DFT results

formula; space group; case; functional; result
platinum zinc oxide Pt3ZnO6; No. 65; uniaxially strained by +1.5% along [100], zero transverse strain; GGA-PBEsol; "energy relative to the unstrained cell 2.474 meV/atom; uniaxial stress, positive in tension 5.146 GPa"
Nb6CoCu intermetallic; No. 200; -1.6% axial strain in the [001] direction; r²SCAN; "density 8.711 g/cm³; mean distance to the nearest neighbour 2.574 Å; shortest distance from Nb to its first shell of neighbours 2.466 Å; longest distance from Nb to its first shell of neighbours 3.110 Å; mean transverse strain 0.363 %"
InNaB2C2; No. 164; under an applied pressure of 3 GPa; LAK; density of states within about 0.2 eV of the Fermi level 0.170 states/eV per atom
CrWGe2Si2; No. 38; -1% (100) biaxial strain; MACE-MPA-0 (machine-learned potential); "energy relative to the unstrained cell 3.971 meV/atom; mean in-plane stress, positive in tension -4.784 GPa"